According to r²SCAN+rVV10, wurtzite CaO with 1 Be for Ca in 16 formula units (stress-free, space group P1) (remark: not checked against measurements; the wurtzite cell's phonons weren't tested) has an average Ca bond length of 2.308 Å, an effective coordination number of Ca of 4.8, an average Be bond length of 1.616 Å and an effective coordination number of Be of 3.